Computed values

With r2SCAN+U, we obtain for MnGa2F6 (C2/c) a crystal density of 3.81 g/cm^3 and an energy relative to competing phases of 30 meV atom⁻¹.
Calculations on tetragonal SrCuF4 (I4/mcm, #140) with derived from the RPA on the spins' coupling (on r2SCAN+U's orbitals) (remark: too small to rank the orders) yield a RPA energy of the ferromagnetic state relative to the most stable antiparallel order of 0.0 meV per magnetic atom.
Calculations on the (110) face of orthorhombic Na2SiP2 (Ibam, #72) with r2SCAN+rVV10 yield an E_surf of 0.54 J/m2.
Calculations on orthorhombic Sr3Cu2O5 (Immm, #71) (no spin) with DFT-r2SCAN yield a crystal density of 5.60 g/cm^3, an E_coh of 4.88 eV/atom and a N(E_F) of 0.212 per eV per atom.
With DFT-r2SCAN, we obtain for monoclinic NaMgBO3 (C2/c, #15) a magnetic moment of 0.00 μB per atom.
With DFT-r2SCAN, we obtain for trigonal Y3Rh2Cu (P-3m1, #164) a volume per atom of 20.2 A^3/atom.
Calculations on the (112) face of orthorhombic NbSi (Cmcm, #63) with DFT-r2SCAN yield an E_surf of 1.78 J/m2.
With DFT-r2SCAN, we obtain for NbMnB3 (Cmcm) a largest site-resolved magnetic moment of 2.33 Bohr magnetons, a volume magnetization μ_0M of 0.00 T, a magnitude of the spin polarization at the Fermi level of 0.00 % and an E(lowest non-FM order) − E(FM) of -19 meV per magnetic atom.
With AMSET (on r2SCAN's bands), we obtain for RuSi4P4 (P1) (light: lamp, lifetime: 1, gap: HSE06, bands: semilocal, shift: -0.32) (remark: with an input set by hand) an electron mobility in the cell of 401.4 cm² V⁻¹ s⁻¹ and a hole mobility in the cell of 93.5 cm² V⁻¹ s⁻¹.
With DFT-HSE06, we obtain for In2Cr3O8 (C2) a theoretical direct gap E_g^dir of 1.84 eV, a crystal density of 5.92 g/cm^3 and an energy relative to competing phases of 27 meV atom⁻¹.
With r2SCAN+rVV10, we obtain for tetragonal BaTe3 (P-421m, #113) a magnetic moment of 0.00 μB per atom.
Calculations on rhombohedral YZnPO (R-3m, #166) with DFT-r2SCAN yield a crystal density of 5.09 g/cm^3, an energy relative to competing phases of -39 meV atom⁻¹ and an E_coh of 5.04 eV/atom.